Calculated properties

1. LaMn2Ni3 in No. 65, (131) facet: r2SCAN meta-GGA E_surf 1.53 J/m²
2. NaAg2Mg2Ga3S8 in Pc, (120) surface: r2SCAN meta-GGA E_surf 0.48 J/m²
3. Cs2SnTe3 in No. 12, (110) facet: r2SCAN meta-GGA E_surf 0.12 J/m²
4. ZrMnAl in No. 74, (121) facet: r2SCAN meta-GGA E_surf 1.83 J/m²
5. MoAs2Se in No. 2, (103) facet: r2SCAN+rVV10 E_surf 0.76 J/m²
6. Ni3AuN in No. 221, (211) facet: DFT (PBEsol) E_surf 1.96 J/m²
7. wurtzite GaN, (11-20) facet: r2SCAN meta-GGA E_surf 1.96 J/m²
8. Rb2BaO2 in P-3m1, (0001) surface: r2SCAN+rVV10 E_surf 0.10 J/m²
9. LiTl3Ag2Mg2Hg2S10 in No. 21, (011) facet: r2SCAN meta-GGA E_surf 0.40 J/m²
10. ZrWMn in Imma, (031) surface: r2SCAN meta-GGA E_surf 2.48 J/m²
11. anti-Ruddlesden–Popper Ca4As2O in No. 139, (101) facet: r2SCAN+rVV10 E_surf 0.95 J/m²
12. NaCaSiTe3 in No. 12, (11-2) facet: r2SCAN meta-GGA (remark: perhaps lowered by a distortion) E_surf 0.36 J/m²
13. HfTaMn4 in No. 187, (10-12) facet: r2SCAN meta-GGA E_surf 2.53 J/m²
14. MgSO4 in No. 141, (100) facet: r2SCAN meta-GGA E_surf 0.37 J/m²
15. Bi3Sb2Te2 in No. 12, (10-1) facet: r2SCAN+rVV10 E_surf 0.30 J/m²
16. NiAg4Sn4 in No. 187, (10-13) facet, spin polarization neglected: r2SCAN meta-GGA E_surf 0.78 J/m²
17. MgBe6N4 in No. 164, (10-10) facet: r2SCAN meta-GGA E_surf 0.45 J/m²
18. Ac2MgHfS6 in P21/c, (010) surface: r2SCAN+rVV10 E_surf 0.86 J/m²
19. CuAu3Be4 in No. 146, (3-1-21) facet: r2SCAN meta-GGA E_surf 1.45 J/m²
20. SrCa12Bi4Se2Br10 in No. 139, (301) facet: r2SCAN meta-GGA E_surf 0.40 J/m²
21. CdBeSiTe4 in No. 82, (101) facet: r2SCAN+rVV10 E_surf 0.38 J/m²
22. C4N4S3 in No. 60, (110) facet: r2SCAN+rVV10 E_surf 0.14 J/m²
23. ordered CsSr0.5Ca0.5Br3 in No. 14, (010) facet: r2SCAN meta-GGA E_surf 0.24 J/m²
24. Cs2NaGaF6 in No. 225, (110) facet: r2SCAN meta-GGA E_surf 0.42 J/m²
25. La3Mg3Ni2Zn in No. 189, (20-21) facet, spin polarization neglected: DFT (PBEsol) E_surf 0.98 J/m²
26. GdNi4Al in No. 65, (201) facet: r2SCAN meta-GGA E_surf 1.95 J/m²
27. Ge3Te2O12 in No. 148, (10-14) facet: r2SCAN meta-GGA E_surf 0.96 J/m²
28. CaCdHfS4 in No. 91, (210) facet: r2SCAN meta-GGA E_surf 0.61 J/m²
29. 15R-SiC in No. 160, (01-12) facet: r2SCAN meta-GGA (remark: may be polar) E_surf 3.35 J/m²; vs measured: SiC (phase not stated): mean surface energy = 2.8 J/m² (ceramic)
30. ordered Sn0.5Ge0.5Te0.5S0.5 in No. 186, (0001) facet: r2SCAN meta-GGA E_surf 0.06 J/m²
31. PdCu4AgAu6 in No. 47, (112) facet: r2SCAN meta-GGA E_surf 1.21 J/m²
32. Hf2ZrTa2FeOs6Ir3Al5 in P1, (322) surface, no spin: r2SCAN meta-GGA (remark: may be polar) E_surf 2.80 J/m²